Crystal  System  Method  Remark  net GPC (Ru, 100 °C) [atoms/nm²]  net GPC (Ru, 300 °C) [atoms/nm²]  net GPC (Ru, 400 °C) [atoms/nm²]
thermal Ru ALD on Ru(0001) (Ru(p-cymene)(TMM)/purge/HCHO/purge)  doses: 10 Pa for 2 s then 100 Pa for 10 s, with 5 s purges, cymene: p-cymene, tmm: trimethylenemethane  a mean-field microkinetic model on r2SCAN+rVV10//rev-vdW-DF2 (worse than guessing on published processes)  this model missed its lab check; the model has no sink for the precursor's carbon, so any that stays limits growth; no growth of Ru, with solid C favoured; that may be false, as this functional puts deposition too far uphill  0.00  0.00  0.00